V3WB8 (space group P6/mmm) by HSE06 hybrid DFT (remark: doubtful: it includes the strain energy of another functional's geometry) → enthalpy of mixing ΔH_mix from the P6/mmm end members VB2 and WB2 -7.514 meV per atom
Cd6Te5Se (space group I222, No. 23) by r2SCAN meta-GGA (remark: doubtful: it includes the strain energy of another functional's geometry) → enthalpy of mixing ΔH_mix from the P3121 end members CdTe and CdSe 6.348 meV per atom
AlGeTe3 (space group P-31m, No. 162), sheet, layer count 1 by PET-OMAD-S (machine-learned potential) (remark: doubtful: it includes the strain energy of another functional's geometry) → ΔHf -0.2 eV/atom
intermetallic Ni2CuSn (space group Pmmm, No. 47) by HSE06 hybrid DFT → ΔHf -0.1 eV/atom
Zr2InN MAX phase, substitutional W impurity at the Zr site, with 25% tungsten by TASK → DOS near EF (about ±0.4 eV) 0.429 states/eV per atom
MoReS3Se (space group P2/m, No. 10) by v2-sregTM → computed band gap Eg 0.0 eV
titanium vanadium molybdenum oxide TiV2MoO10 (space group P4, No. 75), neutral O vacancy (next to 1 Mo and 1 V), 28-atom supercell by HSE06 hybrid DFT → computed width of the largest electronic gap close to EF 0.866 eV, computed energy gap between occupied and unoccupied states 0.819 eV, total spin moment per cell 2 Bohr magnetons
intermetallic MgRhZn (space group I4/mmm, No. 139) by DFT (PBEsol) → DOS near EF (about ±0.2 eV) 0.444 states/eV per atom, elastic tensor component C11 94.59 GPa, elastic tensor component C12 98.08 GPa, elastic tensor component C13 71.88 GPa, elastic tensor component C33 138.6 GPa, elastic tensor component C44 -6.62 GPa